Calculated properties

Q: What does r²SCAN give for K2SrBe2Cl8 [R-3m]?
A: The mean Bader charge (K) is 0.88 e, the mean Bader charge (Sr) is 1.71 e, the mean Bader charge (Be) is 1.72 e and the mean Bader charge (Cl) is -0.86 e.

Q: What does r²SCAN give for κ-Zr9Mo4B?
A: The reflectance (450 nm) is 59 %, the reflectance (550 nm) is 59 %, the reflectance (633 nm) is 59 % and the reflectance (650 nm) is 59 %.

Q: What does r2SCAN+rVV10 give for Co3IrSe8 [No. 12]?
A: The unscreened plasma energy of free electrons is 3.51 eV, the least unscreened plasma energy over polarisations is 2.71 eV, the lowest plasmon is 21.78 eV, the sunlight absorbed by an opaque piece is 46 %, the daylight through a 10 nm film is 30 % and the width of hyperbolic range is 0.00 eV.

Q: What does HSE06 give for Cd2OSe [No. 36]?
A: The calculated least direct gap is 0.40 eV, the calculated band gap with spin-orbit coupling is 0.33 eV and the calculated least direct gap with spin-orbit coupling is 0.37 eV.

Task: estimate the r²SCAN result for Sc2NiRh [P4/mmm].
Answer: unscreened plasma energy of free electrons 5.25 eV, least unscreened plasma energy over polarisations 4.65 eV, lowest plasmon 12.73 eV, plasmonic quality −ε1/ε2 at 633 nm 0.46, sunlight absorbed by an opaque piece 41 % and daylight through a 10 nm film 51 %

Q: What does r2SCAN+rVV10 give for Rb2KNpSe4 [No. 10]?
A: The mean Bader basin volume (Rb) is 30.0 Å³, the mean Bader basin volume (K) is 20.7 Å³, the mean Bader basin volume (Np) is 20.3 Å³ and the mean Bader basin volume (Se) is 40.8 Å³.

Task: estimate the r²SCAN result for Sc2MnCo3 [P63/mmc].
Answer: site moments (Sc) -0.47 μB, site moments (Mn) 3.15 μB and site moments (Co) 1.74 μB

Q: What does r²SCAN give for La2Pd6B [No. 166]?
A: The mean Bader charge (La) is 1.56 e, the mean Bader charge (Pd) is -0.52 e and the mean Bader charge (B) is 0.02 e.

Q: What does r²SCAN give for V2FeCoP2 [No. 26]?
A: The states at the Fermi level is 0.29 per eV per atom.

Task: estimate the r²SCAN result for Fe6Rh5Ir [No. 71].
Answer: states at Fermi level with spin-orbit coupling 0.81 per eV per atom and cohesive energy with spin-orbit coupling 5.24 eV/atom

Q: What does r2SCAN+U give for LiFeCr4O8 [F-43m]?
A: The formation energy is -2.3 eV/atom.

Task: estimate the r²SCAN result for Cu2CdGeSe4 [No. 31].
Answer: electron density of states mass 0.056 m_e, effective density of conduction states at 300 K 3.3e+17 per cm³, distance to the next conduction band 0.65 eV, hole mass 0.75 m_e, hole density of states mass 0.97 m_e and effective density of valence states at 300 K 2.4e+19 per cm³

Task: estimate the r2SCAN+rVV10 result for BaAu2P [No. 119].
Answer: interband ε2 (3 eV) 17 and interband ε2 (5 eV) 6.3

Q: What does r2SCAN+rVV10 give for C13H21Cl2Ir [No. 2]?
A: The electron mass (at 12° from the normal to the bc plane) is 2.0 m_e, the electron mass (at 9° from b) is 4.2 m_e and the electron mass (at 8° from the normal to the ab plane) is 15 m_e.

Task: estimate the r2SCAN+rVV10 result for Ba2TaAs3 [No. 63].
Answer: bulk modulus 53 GPa

Task: estimate the r2SCAN+U result for K3NiNp2O9 [No. 156].
Answer: volume 14 Å³/atom

Q: What does r²SCAN give for MnPt8Zn2 [No. 12]?
A: The magnetic moment is 0.0 μB/atom.

Task: estimate the r²SCAN result for VMnB4 [No. 119].
Answer: unscreened plasma energy of free electrons 2.72 eV, sunlight absorbed by an opaque piece 44 %, daylight through a 10 nm film 22 % and mean interband ε2 from 800 to 2500 nm 41

Q: What does r²SCAN give for CrMn2SbN [No. 123]?
A: The states at the Fermi level per eV per atom of its element (Cr 3d) is 0.39, the states at the Fermi level per eV per atom of its element (Mn 3d) is 0.30, the states at the Fermi level per eV per atom of its element (Sb 5s) is 0.021, the states at the Fermi level per eV per atom of its element (Sb 5p) is 0.28 and the states at the Fermi level per eV per atom of its element (N 2p) is 0.074.

Task: estimate the r²SCAN result for VCo2Pt6 [No. 69].
Answer: electrons per atom (filled shells, V 3d) 3.8, band centre from the Fermi level (filled shells, V 3d) -2.82 eV, electrons per atom (filled shells, Co 3d) 7.6, band centre from the Fermi level (filled shells, Co 3d) -2.83 eV, electrons per atom (filled shells, Pt 5d) 9.0 and band centre from the Fermi level (filled shells, Pt 5d) -3.74 eV

Task: estimate the r2SCAN shifted to the HSE06 gap result for BaCu2ZrS4 [No. 23].
Answer: refractive index at long wavelengths 2.47, electronic permittivity 6.09, refractive index at 589 nm 2.71, birefringence at long wavelengths 0.084, birefringence at 589 nm 0.125 and onset of direct absorption at 1 per μm 2.35 eV

Task: estimate the r²SCAN result for MgGaRhO4 [No. 74].
Answer: electron density of states mass 0.55 m_e, effective density of conduction states at 300 K 1e+19 per cm³, distance to the next conduction band 0.73 eV, hole mass 1.9 m_e, hole density of states mass 1.9 m_e and effective density of valence states at 300 K 6.5e+19 per cm³

Q: What does r²SCAN give for ScRhGa [No. 189]?
A: The colour CIELAB (L*) is 74, the colour CIELAB (a*) is -4, the colour CIELAB (b*) is -6 and the colour CIELAB (C*) is 8.

Q: What does r2SCAN+rVV10 give for C7H5Br2O2Re [No. 11]?
A: The field gradient Vzz (Re) is 21.2 ×10²¹ V/m², the field gradient's asymmetry (Re) is 0.48, the quadrupole coupling size (Re) is 993 MHz, the highest NQR line (Re) is 286 MHz, the field gradient Vzz (O) is -0.69 ×10²¹ V/m² and the field gradient's asymmetry (O) is 0.65.